{"compound": "manganese(II) oxide", "space_group": "P63/mmc, No. 194", "method": "r2SCAN+U", "calculated density [g/cm³]": 5.37, "E_compound − E_competing phases [meV/atom]": 23, "experiment": "MnO (manganosite, Fm-3m): density = 5.364 g/cm³"}
{"compound": "Hf2TaC2N", "space_group": "P-3m1, No. 164", "method": "r²SCAN", "calculated density [g/cm³]": 13.60, "E_compound − E_competing phases [meV/atom]": -15, "cohesive energy per atom [eV atom⁻¹]": 8.07, "density of states at the Fermi level [per eV per atom]": 0.23}
{"compound": "ScBe2B12", "space_group": "Fm-3m", "method": "r²SCAN", "theoretical band gap Eg [eV]": 0.00}
{"compound": "CrWO4", "space_group": "I41md", "method": "r2SCAN+U", "energy gain of the most stable spin configuration, collinear or otherwise, over ferromagnetic alignment [meV per magnetic atom]": 0.0}
{"compound": "Ga3Br5", "space_group": "Cmcm, No. 63", "method": "r2SCAN+rVV10", "calculated density [g/cm³]": 4.13, "E_compound − E_competing phases [meV/atom]": 17, "cohesive energy per atom [eV atom⁻¹]": 2.83}
{"compound": "(01-11)-oriented Pt3AlO2 surface", "space_group": "P-3m1, No. 164", "method": "r²SCAN", "surface energy γ [J/m²]": 1.69}
{"compound": "CuMnVSe4", "space_group": "Imma, No. 74", "method": "r2SCAN+rVV10", "theoretical band gap Eg [eV]": 0.00}
{"compound": "GaMoO3", "space_group": "P63/mmc, No. 194", "method": "r2SCAN+U", "theoretical smallest valence-to-conduction band separation at the same k-point [eV]": 2.31}
{"compound": "SrInO2(NO2)", "space_group": "P21/c, No. 14", "method": "r²SCAN", "heat of formation [eV atom⁻¹]": -1.66}
{"compound": "Mo3BN5", "space_group": "P1", "method": "r²SCAN", "E_compound − E_competing phases [meV/atom]": 62, "density of states at the Fermi level [per eV per atom]": 0.14}
{"compound": "Ba3Ge2", "space_group": "R-3, No. 148", "method": "r²SCAN", "heat of formation [eV atom⁻¹]": -0.62}
{"compound": "Hf2TiNbGa2", "space_group": "P-3m1, No. 164", "method": "r²SCAN", "G [GPa]": 69, "elastic modulus (E) [GPa]": 176}